Simulation summary

Calculations on an In atom (bonded to 6 O at 2.12 to 2.41 Å) in amorphous In2O3 (defect-free, quenched sample 6) with HSE06 on r2SCAN geometries (remark: such values missed their lab check, which had only other elements; a learned potential made the glass) yield a C_Q(¹¹⁵In) of 144 MHz. Calculations on an In atom (bonded to 6 O; 3.90 Å from the defect) at an O vacancy holding one H (charge -1; as H on metal; the missing O was bonded to 1 In and 2 Zn; nearest metals Zn at 1.9 Å, Zn at 2.0 Å, In at 2.4 Å, In at 2.7 Å and Zn at 2.8 Å) in amorphous oxide with a metal composition of In:Ga:Zn = 5:1:6 with r2SCAN meta-GGA (remark: such values missed their lab check, which had only other elements; a learned potential made the glass; metals trap two of the electrons, and in HSE06 such forms are almost never as stable as charge +1) yield a C_Q(¹¹⁵In) of 65 MHz and a quadrupolar asymmetry parameter η_Q of 0.84. With HSE06 on r2SCAN geometries, we obtain for an In atom (bonded to 4 O and 1 H; to 5 O without the defect; 1.91 Å from the defect) at an O vacancy holding one H (charge +1; as H on metal; the missing O was bonded to 3 In and 1 Ga; nearest metals In at 2.0 Å, In at 2.1 Å, Ga at 2.1 Å, In at 2.7 Å and Ga at 3.7 Å) in amorphous In-Ga oxide (In:Ga = 3:1) (remark: such values missed their lab check, which had only other elements; a learned potential made the glass) a C_Q(¹¹⁵In) of 143 MHz. With r2SCAN meta-GGA, we obtain for an In atom (bonded to 6 O; 3.00 Å from the defect) at an O vacancy holding two H (charge +2; as one H on metal and a hydroxyl; the missing O was bonded to 4 In; nearest metals In at 1.9 Å, In at 2.0 Å, In at 2.4 Å, In at 2.6 Å and In at 3.3 Å) in amorphous In-Zn mixed oxide with a molar In-to-Zn ratio of 2:1 (remark: such values missed their lab check, which had only other elements; a learned potential made the glass; includes a lasting rearrangement of the glass) a C_Q(¹¹⁵In) of 213 MHz and a quadrupolar asymmetry parameter η_Q of 0.18.